NbW2 (I4/mmm) (-1.6% biaxial strain in the (001) plane) was studied in PBE, where its atomic volume equals 16.4 Å³ per atom.